{"compound": "In₄Sb₃Se", "space_group": "Pmm2", "method": "DFT-PBEsol", "ΔHf [eV per atom]": -0.08}
{"compound": "KTlZn₂F₆", "space_group": "Fm3̄m", "method": "TM", "ΔHf [eV per atom]": -2.42}
{"compound": "Ag2CdGeS4", "space_group": "I-4", "method": "DFT-r2SCAN", "ΔHf [eV per atom]": -0.46}
{"compound": "CaRhAlSi₂", "space_group": "I4̄m2", "method": "MACE-MPA-0 (machine-learned potential)", "ΔHf [eV per atom]": -0.68}
{"compound": "NbAl", "space_group": "Cmmm", "method": "DFT-r2SCAN", "ΔHf [eV per atom]": -0.36}
{"compound": "VMo₂S₃Se₃", "space_group": "P3m1", "method": "rVV10", "ΔHf [eV per atom]": -0.62}
{"compound": "FeIr₃", "space_group": "P2/m", "method": "MS1", "remark": "doubtful: it includes the strain energy of another functional's geometry", "ΔHf [eV per atom]": -0.07}
{"compound": "LaCuO3", "space_group": "R-3c", "method": "DFT-PBEsol", "ΔHf [eV per atom]": -2.09}
{"compound": "BaY", "space_group": "P6̄m2", "method": "PET-OMat-S (machine-learned potential)", "ΔHf [eV per atom]": 0.28}
{"compound": "ζ-Ti₄N₃", "method": "DFT-r2SCAN", "ΔHf [eV per atom]": -1.76}
{"compound": "ordered Hf₀.₈Zr₀.₂S₁.₈Te₀.₂", "space_group": "P3m1", "method": "r2SCAN+SOC", "remark": "doubtful: it includes the strain energy of another functional's geometry", "ΔHf [eV per atom]": -1.73}
{"compound": "CaTiIrIn", "space_group": "F-43m", "method": "WC", "remark": "doubtful: it includes the strain energy of another functional's geometry", "ΔHf [eV per atom]": -0.33}